[r²SCAN+rVV10] Rb₂PdI₂Br₄ (I4/mmm, #139): dE_g/dP = -192 meV/GPa, calculated slope of Eg versus the natural logarithm of volume = 3.67 eV, calculated derivative of the smallest direct gap with respect to ln V = 2.50 eV, modulus of hydrostatic compression = 19.1 GPa